First-principles data

HSE06 gives an interstitial Ar atom (Ar_i) in HfZrO4 (hafnium zirconium oxide) (Cmmm) (remark: the guest may have taken a host atom's site; this charge state isn't settled) a d_min(Ar–Hf), q = +2 of 2.52 Å.